Boltzmann equation in r2SCAN, with Sr's mass set to 26 predicts that SrNb2O4 (Pbcm) (temperature: 300, mass of: Sr, mass: 26.0) has a share of the lattice thermal conductivity that is tunnelling between modes at 300 K by the Boltzmann equation in r2SCAN, with one element's mass changed of 1.12 %, a share of the heat-carrying phonons' scattering that is by four-phonon collisions at 300 K by the Boltzmann equation in r2SCAN, with one element's mass changed of 1.8 %, a free path beyond which half of the heat is carried at 300 K by the Boltzmann equation in r2SCAN, with one element's mass changed of 71.7 nm, a lattice thermal conductivity along a at 300 K by the Boltzmann equation in r2SCAN, with one element's mass changed of 39.78 W/(m K), a lattice thermal conductivity along b at 300 K by the Boltzmann equation in r2SCAN, with one element's mass changed of 11.13 W/(m K) and a lattice thermal conductivity along c at 300 K by the Boltzmann equation in r2SCAN, with one element's mass changed of 38.09 W/(m K).

Boltzmann equation in r2SCAN, with Hg's mass set to 69.7 gives HgGa4Sb4Te (R3m) (temperature: 300, mass of: Hg, mass: 69.7) a share of the lattice thermal conductivity that is tunnelling between modes at 300 K by the Boltzmann equation in r2SCAN, with one element's mass changed of 2.75 %, a share of the heat-carrying phonons' scattering that is by four-phonon collisions at 300 K by the Boltzmann equation in r2SCAN, with one element's mass changed of 25.9 %, a free path beyond which half of the heat is carried at 300 K by the Boltzmann equation in r2SCAN, with one element's mass changed of 30.6 nm, a lattice thermal conductivity along a at 300 K by the Boltzmann equation in r2SCAN, with one element's mass changed of 5.67 W/(m K), a lattice thermal conductivity along b at 300 K by the Boltzmann equation in r2SCAN, with one element's mass changed of 5.67 W/(m K) and a lattice thermal conductivity along c at 300 K by the Boltzmann equation in r2SCAN, with one element's mass changed of 2.25 W/(m K).

Boltzmann equation in r2SCAN+rVV10, with Te's mass set to 79 gives MgZn2Te3 (Imm2) (temperature: 300, mass of: Te, mass: 79.0) a share of the lattice thermal conductivity that is tunnelling between modes at 300 K by the Boltzmann equation in r2SCAN, with one element's mass changed of 0.83 %, a share of the heat-carrying phonons' scattering that is by four-phonon collisions at 300 K by the Boltzmann equation in r2SCAN, with one element's mass changed of 16.2 %, a free path beyond which half of the heat is carried at 300 K by the Boltzmann equation in r2SCAN, with one element's mass changed of 207.7 nm, a lattice thermal conductivity along a at 300 K by the Boltzmann equation in r2SCAN, with one element's mass changed of 11.27 W/(m K), a lattice thermal conductivity along b at 300 K by the Boltzmann equation in r2SCAN, with one element's mass changed of 10.06 W/(m K) and a lattice thermal conductivity along c at 300 K by the Boltzmann equation in r2SCAN, with one element's mass changed of 10.13 W/(m K).

Boltzmann equation in r2SCAN, with Pb's mass set to 91.2 gives PbZrO4 (P2/c) (temperature: 300, mass of: Pb, mass: 91.2) a share of the lattice thermal conductivity that is tunnelling between modes at 300 K by the Boltzmann equation in r2SCAN, with one element's mass changed of 4.44 %, a share of the heat-carrying phonons' scattering that is by four-phonon collisions at 300 K by the Boltzmann equation in r2SCAN, with one element's mass changed of 3.6 %, a free path beyond which half of the heat is carried at 300 K by the Boltzmann equation in r2SCAN, with one element's mass changed of 32.6 nm, a lattice thermal conductivity along a at 300 K by the Boltzmann equation in r2SCAN, with one element's mass changed of 11.11 W/(m K), a lattice thermal conductivity along b at 300 K by the Boltzmann equation in r2SCAN, with one element's mass changed of 8.25 W/(m K) and a lattice thermal conductivity along c at 300 K by the Boltzmann equation in r2SCAN, with one element's mass changed of 10.76 W/(m K).

Boltzmann equation in r2SCAN, with Ag's mass set to 63.5 predicts that Ag2Al2TeS3 (C2) (temperature: 300, mass of: Ag, mass: 63.5) has a share of the lattice thermal conductivity that is tunnelling between modes at 300 K by the Boltzmann equation in r2SCAN, with one element's mass changed of 16.74 %, a share of the heat-carrying phonons' scattering that is by four-phonon collisions at 300 K by the Boltzmann equation in r2SCAN, with one element's mass changed of 23.8 %, a free path beyond which half of the heat is carried at 300 K by the Boltzmann equation in r2SCAN, with one element's mass changed of 13.5 nm, a lattice thermal conductivity along a at 300 K by the Boltzmann equation in r2SCAN, with one element's mass changed of 0.96 W/(m K), a lattice thermal conductivity along b at 300 K by the Boltzmann equation in r2SCAN, with one element's mass changed of 0.88 W/(m K) and a lattice thermal conductivity along c at 300 K by the Boltzmann equation in r2SCAN, with one element's mass changed of 1.07 W/(m K).

Boltzmann equation in r2SCAN, with Mg's mass set to 200.6 gives Y2MgSe4 (Fd-3m) (temperature: 300, mass of: Mg, mass: 200.6) a share of the lattice thermal conductivity that is tunnelling between modes at 300 K by the Boltzmann equation in r2SCAN, with one element's mass changed of 4.34 %, a share of the heat-carrying phonons' scattering that is by four-phonon collisions at 300 K by the Boltzmann equation in r2SCAN, with one element's mass changed of 8.1 %, a free path beyond which half of the heat is carried at 300 K by the Boltzmann equation in r2SCAN, with one element's mass changed of 121.2 nm, a lattice thermal conductivity along a at 300 K by the Boltzmann equation in r2SCAN, with one element's mass changed of 4.19 W/(m K), a lattice thermal conductivity along b at 300 K by the Boltzmann equation in r2SCAN, with one element's mass changed of 4.19 W/(m K) and a lattice thermal conductivity along c at 300 K by the Boltzmann equation in r2SCAN, with one element's mass changed of 4.19 W/(m K).

Boltzmann equation in r2SCAN, with Li's mass set to 23 gives LiGaO2 (Pna21) (temperature: 300, mass of: Li, mass: 23.0) a share of the lattice thermal conductivity that is tunnelling between modes at 300 K by the Boltzmann equation in r2SCAN, with one element's mass changed of 2.01 %, a share of the heat-carrying phonons' scattering that is by four-phonon collisions at 300 K by the Boltzmann equation in r2SCAN, with one element's mass changed of 4.5 %, a free path beyond which half of the heat is carried at 300 K by the Boltzmann equation in r2SCAN, with one element's mass changed of 70.8 nm, a lattice thermal conductivity along a at 300 K by the Boltzmann equation in r2SCAN, with one element's mass changed of 16.28 W/(m K), a lattice thermal conductivity along b at 300 K by the Boltzmann equation in r2SCAN, with one element's mass changed of 14.94 W/(m K) and a lattice thermal conductivity along c at 300 K by the Boltzmann equation in r2SCAN, with one element's mass changed of 17.84 W/(m K).

Boltzmann equation in r2SCAN, with Ge's mass set to 28.1 gives GaGeO3 (P-31m) (temperature: 300, mass of: Ge, mass: 28.1) a share of the lattice thermal conductivity that is tunnelling between modes at 300 K by the Boltzmann equation in r2SCAN, with one element's mass changed of 1.73 %, a share of the heat-carrying phonons' scattering that is by four-phonon collisions at 300 K by the Boltzmann equation in r2SCAN, with one element's mass changed of 3.1 %, a free path beyond which half of the heat is carried at 300 K by the Boltzmann equation in r2SCAN, with one element's mass changed of 209.9 nm, a lattice thermal conductivity along a at 300 K by the Boltzmann equation in r2SCAN, with one element's mass changed of 30.06 W/(m K), a lattice thermal conductivity along b at 300 K by the Boltzmann equation in r2SCAN, with one element's mass changed of 30.06 W/(m K) and a lattice thermal conductivity along c at 300 K by the Boltzmann equation in r2SCAN, with one element's mass changed of 22.02 W/(m K).

Boltzmann equation in r2SCAN, with Te's mass set to 32.1 predicts that La3NTe3 (Pnma) (temperature: 300, mass of: Te, mass: 32.1) has a share of the lattice thermal conductivity that is tunnelling between modes at 300 K by the Boltzmann equation in r2SCAN, with one element's mass changed of 10.88 %, a share of the heat-carrying phonons' scattering that is by four-phonon collisions at 300 K by the Boltzmann equation in r2SCAN, with one element's mass changed of 6.7 %, a free path beyond which half of the heat is carried at 300 K by the Boltzmann equation in r2SCAN, with one element's mass changed of 24.5 nm, a lattice thermal conductivity along a at 300 K by the Boltzmann equation in r2SCAN, with one element's mass changed of 0.97 W/(m K), a lattice thermal conductivity along b at 300 K by the Boltzmann equation in r2SCAN, with one element's mass changed of 2.04 W/(m K) and a lattice thermal conductivity along c at 300 K by the Boltzmann equation in r2SCAN, with one element's mass changed of 0.96 W/(m K).

Boltzmann equation in r2SCAN, with Sc's mass set to 175 gives calcium scandium oxide (CaSc2O4) (Pnma) (temperature: 300, grain: 20, mass of: Sc, mass: 175.0) a share of the lattice thermal conductivity that is tunnelling between modes at 300 K by the Boltzmann equation in r2SCAN, with one element's mass changed of 6.57 %, a share of the heat-carrying phonons' scattering that is by four-phonon collisions at 300 K by the Boltzmann equation in r2SCAN, with one element's mass changed of 6.2 %, a free path beyond which half of the heat is carried at 300 K by the Boltzmann equation in r2SCAN, with one element's mass changed of 21.6 nm, a lattice thermal conductivity along a at 300 K by the Boltzmann equation in r2SCAN, with one element's mass changed of 3.93 W/(m K), a lattice thermal conductivity along b at 300 K by the Boltzmann equation in r2SCAN, with one element's mass changed of 10.47 W/(m K) and a lattice thermal conductivity along c at 300 K by the Boltzmann equation in r2SCAN, with one element's mass changed of 3.79 W/(m K).

Boltzmann equation in r2SCAN, with Zn's mass set to 24.3 predicts that Zn2PN3 (Cmc21) (temperature: 300, grain: 20, mass of: Zn, mass: 24.3) has a share of the lattice thermal conductivity that is tunnelling between modes at 300 K by the Boltzmann equation in r2SCAN, with one element's mass changed of 0.76 %, a share of the heat-carrying phonons' scattering that is by four-phonon collisions at 300 K by the Boltzmann equation in r2SCAN, with one element's mass changed of 3.4 %, a free path beyond which half of the heat is carried at 300 K by the Boltzmann equation in r2SCAN, with one element's mass changed of 214.1 nm, a lattice thermal conductivity along a at 300 K by the Boltzmann equation in r2SCAN, with one element's mass changed of 39.30 W/(m K), a lattice thermal conductivity along b at 300 K by the Boltzmann equation in r2SCAN, with one element's mass changed of 39.33 W/(m K) and a lattice thermal conductivity along c at 300 K by the Boltzmann equation in r2SCAN, with one element's mass changed of 48.17 W/(m K).

Boltzmann equation in r2SCAN, with Te's mass set to 79 gives CuZn2GaTe4 (I-42m) (temperature: 300, mass of: Te, mass: 79.0) a share of the lattice thermal conductivity that is tunnelling between modes at 300 K by the Boltzmann equation in r2SCAN, with one element's mass changed of 1.53 %, a share of the heat-carrying phonons' scattering that is by four-phonon collisions at 300 K by the Boltzmann equation in r2SCAN, with one element's mass changed of 12.7 %, a free path beyond which half of the heat is carried at 300 K by the Boltzmann equation in r2SCAN, with one element's mass changed of 171.2 nm, a lattice thermal conductivity along a at 300 K by the Boltzmann equation in r2SCAN, with one element's mass changed of 9.80 W/(m K), a lattice thermal conductivity along b at 300 K by the Boltzmann equation in r2SCAN, with one element's mass changed of 9.80 W/(m K) and a lattice thermal conductivity along c at 300 K by the Boltzmann equation in r2SCAN, with one element's mass changed of 10.15 W/(m K).

Boltzmann equation in r2SCAN, with Hf's mass set to 24.3 gives magnesium hafnate (MgHfO3) (R-3) (temperature: 300, mass of: Hf, mass: 24.3) a share of the lattice thermal conductivity that is tunnelling between modes at 300 K by the Boltzmann equation in r2SCAN, with one element's mass changed of 3.85 %, a share of the heat-carrying phonons' scattering that is by four-phonon collisions at 300 K by the Boltzmann equation in r2SCAN, with one element's mass changed of 5.3 %, a free path beyond which half of the heat is carried at 300 K by the Boltzmann equation in r2SCAN, with one element's mass changed of 41.6 nm, a lattice thermal conductivity along a at 300 K by the Boltzmann equation in r2SCAN, with one element's mass changed of 13.45 W/(m K), a lattice thermal conductivity along b at 300 K by the Boltzmann equation in r2SCAN, with one element's mass changed of 13.45 W/(m K) and a lattice thermal conductivity along c at 300 K by the Boltzmann equation in r2SCAN, with one element's mass changed of 12.49 W/(m K).

Boltzmann equation in r2SCAN+rVV10, with Hg's mass set to 112.4 predicts that HgCd4Ga2Se8 (I-4m2) (temperature: 300, mass of: Hg, mass: 112.4) has a share of the lattice thermal conductivity that is tunnelling between modes at 300 K by the Boltzmann equation in r2SCAN, with one element's mass changed of 6.07 %, a share of the heat-carrying phonons' scattering that is by four-phonon collisions at 300 K by the Boltzmann equation in r2SCAN, with one element's mass changed of 21.5 %, a free path beyond which half of the heat is carried at 300 K by the Boltzmann equation in r2SCAN, with one element's mass changed of 61.4 nm, a lattice thermal conductivity along a at 300 K by the Boltzmann equation in r2SCAN, with one element's mass changed of 1.93 W/(m K), a lattice thermal conductivity along b at 300 K by the Boltzmann equation in r2SCAN, with one element's mass changed of 1.93 W/(m K) and a lattice thermal conductivity along c at 300 K by the Boltzmann equation in r2SCAN, with one element's mass changed of 2.41 W/(m K).

Boltzmann equation in r2SCAN, with Te's mass set to 79 predicts that CuMg2GaTe4 (I-42m) (temperature: 300, mass of: Te, mass: 79.0) has a share of the lattice thermal conductivity that is tunnelling between modes at 300 K by the Boltzmann equation in r2SCAN, with one element's mass changed of 2.00 %, a share of the heat-carrying phonons' scattering that is by four-phonon collisions at 300 K by the Boltzmann equation in r2SCAN, with one element's mass changed of 17.0 %, a free path beyond which half of the heat is carried at 300 K by the Boltzmann equation in r2SCAN, with one element's mass changed of 111.0 nm, a lattice thermal conductivity along a at 300 K by the Boltzmann equation in r2SCAN, with one element's mass changed of 6.87 W/(m K), a lattice thermal conductivity along b at 300 K by the Boltzmann equation in r2SCAN, with one element's mass changed of 6.87 W/(m K) and a lattice thermal conductivity along c at 300 K by the Boltzmann equation in r2SCAN, with one element's mass changed of 5.94 W/(m K).

Boltzmann equation in r2SCAN, with Be's mass set to 63.5 gives Be5Te3Se2 (C2) (temperature: 300, mass of: Be, mass: 63.5) a share of the lattice thermal conductivity that is tunnelling between modes at 300 K by the Boltzmann equation in r2SCAN, with one element's mass changed of 0.63 %, a share of the heat-carrying phonons' scattering that is by four-phonon collisions at 300 K by the Boltzmann equation in r2SCAN, with one element's mass changed of 6.8 %, a free path beyond which half of the heat is carried at 300 K by the Boltzmann equation in r2SCAN, with one element's mass changed of 121.2 nm, a lattice thermal conductivity along a at 300 K by the Boltzmann equation in r2SCAN, with one element's mass changed of 21.64 W/(m K), a lattice thermal conductivity along b at 300 K by the Boltzmann equation in r2SCAN, with one element's mass changed of 20.90 W/(m K) and a lattice thermal conductivity along c at 300 K by the Boltzmann equation in r2SCAN, with one element's mass changed of 21.61 W/(m K).